- interstitial C at the asymmetric 53° grain boundary (12 -10 -2 3)/(-4 -6 10 13) in hcp Ru, site ranked 1 of 123 from the most stable by a learned potential, 0.77 solute atoms per nm²: GGA-PBEsol (remark: not checked against measurements) energy of segregation from the most favorable bulk Ru site (negative for exothermic segregation) -1.64 eV